Simulation summary

With rVV10, we obtain for PbFBr (Cmcm) a calculated density of 6.226 g/cm3, an average nearest-neighbor distance of 2.628 Å, a lattice parameter a of 6.145 Å, a unit cell dimension b of 11.73 Å, a c-axis length of 4.529 Å and an average of the 3 shortest interatomic distances from the Pb site of 2.435 Å. With TM, we obtain for CoAg (P3m1) a net magnetization of 0.86 μ_B/atom.